DFT-HSE06 gives a Si-for-B substitution (Si$_\text{B}$) in B$_2$BaO$_6$V (space group R$\bar{3}$, no. 148) (site fraction 1/8) a calculated E$_{LUMO}$ − E$_{HOMO}$ of 1.512 eV, a net spin magnetisation per cell of 5 Bohr magnetons and a largest local spin magnetic moment μ$_{spin}$ of 1.850 Bohr magnetons.
DFT-HSE06 gives a (100) film of LaPtRhGe2 (about 8 Å thick (on the ordered crystal's own axes), with Ir for the outermost Pt) a work function φ of 3.91 eV.
WC predicts that Sr on the Ca site (18-fold site) in CaPt3PdB (space group P6/mmm, no. 191) (x_Sr = 25%) has a density of states within about 0.4 eV of the Fermi energy of 0.476 states/eV per atom.
DFT (LDA) gives the (010) surface plane of Al$_2$As$_2$GaSb (space group Imm2, no. 44) (thickness t = 18.5 Å) (remark: doubtful: it includes the strain energy of another functional's geometry) a surface energy σ of 0.90 J m⁻².
vdW-DF-C09 gives a sheet of In4SeS3 (remark: doubtful: the cell and its end members may not have kept one structure) a mixing energy relative to isostructural InSe and InS sheets of 2.701 meV per atom.
DFT (LDA) predicts that Zn substituting for Al in Nb6PtAl (space group Pm-3) (1 in 4) has a density of states within about 0.4 eV of the Fermi energy of 1.161 states/eV per atom.
DFT-HSE06 gives Al$_2$GaN$_3$ (space group Cc, no. 9) a minimum interatomic distance of 1.883 angstrom.
G0W0+BSE gives a free-standing 2D crystal of MgI$_2$ (magnesium iodide) (space group P3m1, no. 156) (number of layers: 2) a binding energy E$_b$ of the lowest-energy direct exciton of 0.806 eV and a spectral position of the lowest-energy bright exciton of 5.608 eV.
DFT-HSE06 predicts that a (11$\bar{2}$0) thin film of Ca$_2$F$_2$S (~10 Å thick, indexed on the ordered crystal's axes, outermost Ca replaced by Sr) has an electron affinity χ of 1.05 eV.
DFT-r2SCAN gives NaCd4As3 (space group R-3m) a density of states within about 0.4 eV of the Fermi energy of 0.057 states/eV per atom.
HSE03 predicts that the (010) surface plane of CaCuLaTe$_3$ (space group P2$_1$/m, no. 11) (thickness t = 6.4 Å) has an electron affinity χ of 3.57 eV.
r2SCAN+rVV10 gives a Pb-for-Ga substitution (PbGa) (next to 8 Ga and 4 Mn) in Ga$_3$Mn$_2$ (space group P4/m, no. 83) (site fraction 1/18) a substitutional energy of 2.02 eV.
DFT-r2SCAN gives an Al-for-Sn substitution (AlSn) (site 2 of 3) in CaNb$_6$Sn$_6$ (space group P6/mmm, no. 191) (site fraction 1/18) a density of states within about 0.4 eV of the Fermi energy of 0.500 states/eV per atom.
r2SCAN+D3(BJ) gives a neutral P-site vacancy (VP) (next to 1 Ga and 3 In) in ordered In$_{0.75}$Ga$_{0.25}$P$_{0.75}$Sb$_{0.25}$ (space group Amm2, no. 38) (32-atom host supercell, chemical potentials taken from the elemental phases) (remark: doubtful: it includes the strain energy of another functional's geometry) a formation enthalpy of 2.91 eV.
SevenNet-0 (machine-learned potential) gives AsCoSc$_2$ (space group Amm2, no. 38) an atomic volume of 17.5 Å^3/atom.
TM predicts that the (001) surface of BaPtGa (space group P213) (10.2 Å film) has a work function φ of 2.92 eV.
WC predicts that a neutral Ba antisite on the Tl site (BaTl) (site 2 of 2) in ordered Ba$_{0.5}$Sr$_{0.5}$TlI$_3$ (space group R3, no. 146) (30-atom simulation cell) has a net spin magnetisation per cell of 0.999 Bohr magnetons and a largest local spin magnetic moment μ$_{spin}$ of 0.102 Bohr magnetons.
DFT-PBEsol predicts that a Sc-for-Ta substitution (ScTa) (next to 7 Mo and 1 W) in Mo$_5$Ta$_6$W (space group Immm, no. 71) (x_Sc = 16.7%) has a density of states within about 0.4 eV of the Fermi energy of 0.964 states/eV per atom.
DFT-HSE06 predicts that Cl$_6$IrMgRb (space group P312, no. 149) has a calculated maximum bandgap in the neighbourhood of the Fermi energy of 3.822 eV and a calculated E$_{LUMO}$ − E$_{HOMO}$ of 3.822 eV.
DFT-r2SCAN gives the neutral He interstitial (He$_\text{i}$) in TlSe-type In$_{0.5}$Ga$_{0.5}$Se (space group I4/mcm, no. 140) (32-atom simulation cell) a density of states within about 0.4 eV of the Fermi energy of 0.122 states/eV per atom.
DFT-r2SCAN gives an Au-for-Si substitution (AuSi) in K2NiF4-type dicalcium silicate (space group I4/mmm, no. 139) (site fraction 1/5) a substitutional energy of 11.32 eV.
DFT-r2SCAN predicts that Ge$_2$SiTi$_5$ (space group Fmmm, no. 69) has a density of states within about 0.4 eV of the Fermi energy of 1.012 states/eV per atom.
DFT-r2SCAN gives the (010) surface plane of In$_2$Se$_6$Ti$_3$ (space group C2/m, no. 12) (thickness t = 5.3 Å) an average nearest-neighbor distance ⟨d$_{NN}$⟩ of 2.572 angstrom, a geometric slab thickness excluding atomic radii of 4.208 angstrom and a minimum interatomic distance of 2.407 angstrom.
DFT-PBEsol predicts that As$_2$Ga$_5$N$_2$P (space group R3m, no. 160) has a shear modulus (VRH average) of 43.46 GPa, a Young's modulus E in the Hill approximation of 112.7 GPa, a second-order elastic constant C$_{11}$ of 144.1 GPa, a second-order elastic constant C$_{12}$ of 68.20 GPa, a second-order elastic constant C$_{13}$ of 52.92 GPa and a second-order elastic constant C$_{33}$ of 200.7 GPa.
DFT (LDA) gives CaCu$_2$GeSe$_4$ (space group I$\bar{4}$2m, no. 121) (remark: doubtful: it includes the strain energy of another functional's geometry) a ΔH$_f$ of -0.58 eV/atom.
DFT-r2SCAN predicts that a neutral Se-site vacancy (VSe) (3-fold site) in a sheet of HSe$_2$Y (32-atom simulation cell) has a thickness d from the bottommost to the topmost atom of 6.726 angstrom, a mean radial displacement of the defect's first coordination shell (positive outward) of -1.444 angstrom and a largest atomic shift in the host crystal of 1.787 angstrom.
DFT-HSE06 gives the (10$\bar{1}$0) surface plane of ordered Ba$_{0.5}$Sr$_{0.5}$Te (space group R$\bar{3}$m, no. 166) (thickness t = 8.3 Å) a calculated energy gap of 1.41 eV.
WC predicts that Co6Mg3AlSi2 (space group Immm) (remark: doubtful: it includes the strain energy of another functional's geometry) has an energy of mixing ΔE$_{mix}$ (reference states: Co$_2$MgSi and Co$_2$MgAl, both in space group Fm$\bar{3}$m) of -21.62 meV per atom.
r2SCAN+rVV10 gives the (110) surface of Fe4Rh5Zn (space group P4/mmm) (8.4 Å film) a surface energy σ of 2.47 J m⁻².
DFT-r2SCAN predicts that Pd3Cu3Au2 (space group Cmmm) has a density of 13.03 g/cm³, an average nearest-neighbor distance ⟨d$_{NN}$⟩ of 2.663 angstrom, an a-axis length of 7.458 angstrom, a b-axis length of 7.843 angstrom, a c-axis lattice parameter of 3.940 angstrom and an average distance between Cu and its 12 nearest neighbours of 2.729 angstrom.
DFT (LDA) gives the (100) surface of Hf3CoGe2 (space group Pnma) (15.8 Å film) a density of states within about 0.2 eV of the Fermi energy of 0.729 states/eV per atom.
WC gives the (11$\bar{2}$0) surface plane of MgPd$_4$Sc$_2$Sn (space group R$\bar{3}$m, no. 166) (thickness t = 6.8 Å) (remark: doubtful: it includes the strain energy of another functional's geometry) a surface energy σ of 1.41 J m⁻².